Simulation summary

bare Ru(0001), reaction Hf(NEtMe)4 → Hf(NEtMe)3* + NEtMe* (Hf(NEtMe)4 = tetrakis(ethylmethylamido)hafnium) at a full inhibitor layer of bis(dimethylamino)dimethylsilane (bound by SiMe2(NMe2)2 → SiC6H17N2* + ½ H2; 1.9 per nm²), 1.57 nm² cell / r²SCAN+rVV10 (remark: an unconfirmed saddle; the inhibitors move aside, over an unknown barrier) / reacting Hf-N distance at the transition state: 3.21 Å / reacting N-Ru distance at the transition state: 2.32 Å